DFT results

Task: estimate the PBE result for a nanosheet of HfSSe (on the lattice of PtSSe).
Answer: electron affinity (EA) 5.00 eV

Task: estimate the PBE0@PBE result for a sheet of Ge2SSe.
Answer: electron affinity (EA) 2.79 eV

Q: What does rSCAN give for a nanosheet of InSbSeTe2 (remark: doubtful)?
A: The electron affinity (EA) is 4.37 eV.

Task: estimate the optB88-vdW result for a nanosheet of lead chloride (PbCl2).
Answer: electron affinity (EA) 4.59 eV